hexagonal Ti3Co2Au3(10-10) slab (space group P-62m), t_film = 11.8 Å | HSE06 | DOS within ~0.2 eV of EF 0.553 states/eV per atom
tetragonal MgLaGa2Al(1 0 0) slab (space group I-4m2), t_film = 4.3 Å | r2SCAN+SOC (remark: doubtful: it includes the strain energy of another functional's geometry) | surface energy γ 1.1 J/m²
trigonal Sr2CaO3 (space group P-3m1) | PBEsol | bulk elastic modulus 100 GPa
orthorhombic Ni2InSn2(1 0 0) slab (space group Pmmn), t_film = 8.8 Å | MACE-MPA-0 (machine-learned potential) | surface energy γ 0.6 J/m²
rhombohedral Y2CI2 (space group R-3m) | r2SCAN+D3(BJ) | a-axis length 3.858 Å | c-axis lattice parameter 31.40 Å
orthorhombic SrPb4Se2S3 (space group Immm) | PBEsol | formation enthalpy -0.8 eV per atom
MgRh4In3 (space group I4/mmm), neutral Rh vacancy, 32-atom cell | PBEsol | DOS within ~0.4 eV of EF 0.317 states/eV per atom
monoclinic Ti2WCu4Al(0 1 0) slab (space group P21/m), t_film = 8.3 Å | rev-vdW-DF2 | work function 4.1 eV
tetragonal CrNi14Ga (space group P4/mmm), neutral antisite Ga on the Ni sublattice (site 2 of 5), supercell size: 32 atoms, reference: pure elements | PET-OMat-S (machine-learned potential) | formation energy E_f -1.1 eV
orthorhombic Sr2MgIr4Sb3 (space group C222), Ir-site Pt (site 1 of 3), substituted fraction x = 1/12 | LDA (remark: doubtful: it includes the strain energy of another functional's geometry) | energy of substitution -0.3 eV
RaBe2P2 (space group I4/mmm), (100) surface, 9.4 Å film | r2SCAN+D3(BJ)-ATM | electron affinity (EA) 3.5 eV
BaPt4In (space group F-43m), neutral In-on-Pt antisite, 24-atom cell | r2SCAN | DOS within ~0.4 eV of EF 0.321 states/eV per atom
La2CuO4 (space group Cmce), Sc substituting for La, 1 in 8 | r2SCAN | energy of substitution 0.7 eV
tetragonal LaRhSiN(1 0 0) slab (space group P4/nmm), t_film = 7.9 Å | r2SCAN+SOC | surface energy γ 1.6 J/m²
orthorhombic LaHfNO2 (space group I212121), neutral N vacancy, 30-site supercell | optPBE-vdW | M_tot per cell 0.957 μB | largest atomic spin magnetic moment 0.162 μB
monoclinic Nb4Co3Ni3Al2 (space group Pm) | HSE06 | DOS within ~0.4 eV of EF 0.747 states/eV per atom